Q: What does r2SCAN give for Pt$_6$B (C2/c, No. 15)?
A: The phonon-limited resistivity at 300 K is 15 μΩ cm.